r2SCAN meta-GGA predicts that Mn₂AuGa [P4/mmm, no. 123] has a shear modulus of 49.4 GPa, a Young modulus of 128 GPa, a Poisson ratio of 0.30, a mass density of 10.1 g/cm³, a bulk modulus B of 106 GPa and a universal elastic anisotropy (AU) of 1.1.

r2SCAN meta-GGA predicts that BaNi₃As₂ [C2/m, no. 12] has a shear modulus of 25.3 GPa, a Young modulus of 68.1 GPa, a Poisson ratio of 0.35, a mass density of 7.14 g/cm³, a bulk modulus B of 72.5 GPa and a universal elastic anisotropy (AU) of 4.5.

r2SCAN meta-GGA gives LaRhIr₂B [P4/mmm, no. 123] a shear modulus of 74.9 GPa, a Young modulus of 200 GPa, a Poisson ratio of 0.33, a mass density of 13.5 g/cm³, a bulk modulus B of 199 GPa and a universal elastic anisotropy (AU) of 0.62.

r2SCAN meta-GGA gives SrCa4P8 [C2/m] a shear modulus of 39.7 GPa, a Young modulus of 95.8 GPa, a Poisson ratio of 0.21, a mass density of 2.74 g/cm³, a bulk modulus B of 54.4 GPa and a universal elastic anisotropy (AU) of 0.25.

r2SCAN+U gives AlWO₄ [P2₁/c, no. 14] a shear modulus of 130 GPa, a Young modulus of 331 GPa, a Poisson ratio of 0.27, a mass density of 7.50 g/cm³, a bulk modulus B of 240 GPa and a universal elastic anisotropy (AU) of 0.98. Experiment gives AlWO4 (C2/m) a density of 7.69 g/cm³ (single crystal).

r2SCAN+rVV10 predicts that La₅GaTe₈ [I-4, no. 82] has a shear modulus of 25.4 GPa, a Young modulus of 65.3 GPa, a Poisson ratio of 0.28, a mass density of 6.57 g/cm³, a bulk modulus B of 50.3 GPa and a universal elastic anisotropy (AU) of 0.42.

r2SCAN meta-GGA predicts that Na₃Cu(NO₃)(P₂O₇)·3H₂O [P2₁/m, no. 11] has a shear modulus of 17.8 GPa, a Young modulus of 45.2 GPa, a Poisson ratio of 0.27, a mass density of 2.50 g/cm³, a bulk modulus B of 32.4 GPa and a universal elastic anisotropy (AU) of 0.63.

r2SCAN meta-GGA predicts that Y2MgPd9 [P4/mmm] has a shear modulus of 47.1 GPa, a Young modulus of 127 GPa, a Poisson ratio of 0.35, a mass density of 9.70 g/cm³, a bulk modulus B of 138 GPa and a universal elastic anisotropy (AU) of 1.3.

r2SCAN+rVV10 gives C26H24N2O4 [P-1] a shear modulus of 6.7 GPa, a Young modulus of 17.3 GPa, a Poisson ratio of 0.28, a mass density of 1.42 g/cm³, a bulk modulus B of 11.7 GPa and a universal elastic anisotropy (AU) of 7.1.

r2SCAN meta-GGA gives Ta₄Zn₅ [I4/mmm, no. 139] a shear modulus of 74.6 GPa, a Young modulus of 192 GPa, a Poisson ratio of 0.29, a mass density of 12.2 g/cm³, a bulk modulus B of 147 GPa and a universal elastic anisotropy (AU) of 1.0.

r2SCAN meta-GGA gives Ti₃MnRh₂Ga₃ [P-62m, no. 189] a shear modulus of 72.3 GPa, a Young modulus of 190 GPa, a Poisson ratio of 0.32, a mass density of 7.86 g/cm³, a bulk modulus B of 170 GPa and a universal elastic anisotropy (AU) of 0.25.

r2SCAN meta-GGA predicts that Y₄GeSe₂S [P2/m, no. 10] has a shear modulus of 52.0 GPa, a Young modulus of 128 GPa, a Poisson ratio of 0.23, a mass density of 5.40 g/cm³, a bulk modulus B of 80.2 GPa and a universal elastic anisotropy (AU) of 0.80.